Calculated properties

calcite-type CrBO₃, (101̄4) face, terminated by O over CrBO, from the bulk band edges by r²SCAN+U -> electron affinity (EA) 4.2 eV